Simulation summary

LDA predicts that a neutral H interstitial in Ca2AuO2Br in R-3m (24-atom supercell) (remark: doubtful) has a total spin moment per cell of 0.334 Bohr magnetons and a largest atomic spin magnetic moment of 0.064 Bohr magnetons.
r²SCAN gives Pd2TeSe6 in P-31m (remark: doubtful: it relaxed to a cell whose proportions differ from the given one's by over 8%) an atomic volume of 22.0 Å³ per atom.
HSE06 gives Pb substituting for Al (next to 4 Cu) in CoCu3Al5 in C2 (1 in 20) (remark: doubtful: the cells may be in different spin or electronic states, so their differences needn't come from the stated change) an electronic DOS in a window of about ±0.4 eV centered on the Fermi energy of 0.265 states/eV per atom, a spin polarisation near the Fermi level of -2.46 %, a total spin moment per cell of 8.017 Bohr magnetons and a largest atomic spin magnetic moment of 2.045 Bohr magnetons.
LDA gives a Bi dopant on a Sn site (site 3 of 3) in NbSn3S7Se in P3m1 (sublattice concentration 1/9) an electronic DOS in a window of about ±0.4 eV centered on the Fermi energy of 0.238 states/eV per atom.
HSE12s gives a neutral B interstitial in Nb3SiN in Cmcm (30-atom supercell) an electronic DOS in a window of about ±0.4 eV centered on the Fermi energy of 0.374 states/eV per atom.
PBEsol gives PtAuBi2 in R-3m a ΔH_f of -0.07 eV per atom.
r²SCAN gives Mg5Zn4 (100) in I4/mmm (film thickness 17.5 Å) an E_surf of 0.80 J/m2.
HSE06 gives Ba5SeS3Te in Cm an atomic volume of 35.7 Å³ per atom.
r²SCAN gives OsGe in P2_13 (remark: doubtful) a conduction-band effective mass of 2.55 mₑ.
LDA gives a (0001) film of Mg4PdZn2 (about 7 Å thick, orientation given in the ordered crystal's axes, with lithium in place of the outermost magnesium) an electronic DOS in a window of about ±0.2 eV centered on the Fermi energy of 0.500 states/eV per atom.
r2SCAN+D3(BJ) gives a Cl dopant on a Te site in ZrNbSe2Te2 in P2/m (sublattice concentration 1/8) an energy of substitution of -1.55 eV.
MACE-MPA-0 (machine-learned potential) gives Pt6In8Si in R-3 an elastic stiffness c44 of 38.39 GPa, a VRH Poisson's ratio of 0.350, a longitudinal sound speed in the polycrystalline material of 3.566 km s⁻¹, a v_t (polycrystal) of 1.711 km s⁻¹ and a Debye temperature from elastic wave velocities of 211.0 K.
PBEsol predicts that the neutral Cu vacancy (site 2 of 3) in PtCu3 in C2/m (supercell of 32 atoms, under copper-rich conditions) has a formation energy of 1.41 eV.
GAM predicts that a neutral Ti self-interstitial in Ti5Mo3N4 in Pmm2 (24-atom cell, chemical potentials of the pure elements) (remark: doubtful: it includes the strain energy of another functional's geometry) has a formation energy of 5.26 eV.
PBEsol gives an Ag dopant on a vanadium site in CaV2O5 in P2_1/m (sublattice concentration 1/8) a calculated HOMO-LUMO gap of 0.044 eV.
LDA gives beta-molybdenum digermanide in I4/mmm an electronic DOS in a window of about ±0.4 eV centered on the Fermi energy of 0.266 states/eV per atom.